First-principles data

PBE+D3(BJ) gives LaAlO3 (R3m) a computed bandgap energy of 1.4 eV. When LaAlO3 (perovskite) is measured, the band gap is 5.6 eV (d-state bandgap).